{"formula": "calcite-type InBO3", "sg": "R-3c", "case": "+2% uniaxial strain along [1-100]", "xc": "r2SCAN", "mean transverse strain [%]": -0.708}
{"formula": "BaSr2Lu2O6", "sg": "I4/mmm, tetragonal", "case": "same cell size and shape as BaSr2Sc2O6", "xc": "CAM-B3LYP+SOC", "calculated smallest direct gap [eV]": 7.105}
{"formula": "Hg3Sn3S2Te4", "sg": "P4mm, tetragonal", "xc": "MACE-MPA-0 (machine-learned potential)", "remark": "without LO-TO splitting", "top optical phonon [cm⁻¹]": 244}
{"formula": "rock-salt nickel oxide", "case": "biaxial ε∥ = -0.8%, (001) plane", "xc": "r2SCAN", "remark": "not the ground state", "largest spin moment on one atom [μB]": 1.692, "energy relative to the unstrained cell [meV/atom]": 1.732, "mean in-plane stress, positive in tension [GPa]": -3.594, "measured": "unstrained NiO (Fm-3m): ordered moment = 1.81 μB (for Ni, neutron diffraction)"}